Calculated properties

Crystal & Symmetry & Theory & Result \\
\hline
monoclinic Ta3Nb4VN8 & Cm & r²SCAN+SOC & D(E) averaged from about 0.4 eV below to about 0.4 eV above E_F 0.092 states/eV per atom \\
monoclinic Cu4InGa3O8 & P2/m & r2SCAN & enthalpy of formation -1.4 eV per atom \\